We ran HSE06 on r2SCAN geometries on a Ga atom (bonded to 4 O; 3.11 Å from the defect) at interstitial H (charge -1; as a hydroxyl; nearest metals Zn at 2.4 Å, Ga at 2.5 Å, Ga at 2.7 Å, Zn at 2.9 Å and Zn at 2.9 Å) in amorphous InGaZnO4 (remark: such values missed their lab check; a learned potential made the glass; it may ionize in a larger cell; metals trap two of the electrons, and in HSE06 such forms are almost never as stable as charge +1) and found that its quadrupole interaction constant C_Q of the ⁷¹Ga nucleus is 40.9 MHz.